## amorphous Si3N4 with 4.3 NH2 and 4.3 NH per nm², tris(tert-butoxy)(hydroxy)silane adsorbed, 1.16 nm² cell
rev-vdW-DF2//r2SCAN+rVV10 results
remark: not checked against measurements; crowded by its periodic images; one patch of a glass that a learned potential made; the slab has a lower form
energy change on adsorption of the intact molecule (negative if bound): -1.31 eV